{"formula": "gas-phase dissociative ionization e⁻ + StBu → tBu + S⁺ + 2 e⁻", "case": "parent molecule: tert-butanethiyl radical", "xc": "CCSD(T)//ωB97X-D3(BJ)", "remark": "not checked against measurements", "thermochemical threshold energy at 0 K [eV]": 13.19}
{"formula": "ScI2–ScSi(010) adsorption system (scandium/silicon surface termination, Miller indices in the c < a < b setting)", "xc": "rev-vdW-DF2", "shortest bond from adsorbate Sc to surface Si [Å]": 2.61, "shortest bond from adsorbate Sc to surface Sc [Å]": 3.39, "shortest bond from adsorbate I to surface Sc [Å]": 2.95, "Sc-I bond length within the adsorbate [Å]": 2.83}
{"formula": "non-resonant production of the Be⁺/F⁻ ion pair by electron impact on gaseous BeF", "xc": "PBE0-D3(BJ)//ωB97X-D3(BJ)", "remark": "not checked against measurements", "thermochemical threshold energy at 0 K [eV]": 11.62}
{"formula": "bond scission of adsorbed BH2Cl that gives BHCl* and H* on nickel (111)", "xc": "optB88-vdW//rev-vdW-DF2", "remark": "the same calculation in rev-vdW-DF2 missed its lab check", "activation barrier from the adsorbed reactant [eV]": 0.20, "energy of the transition state relative to the gas-phase reactant [eV]": -1.56}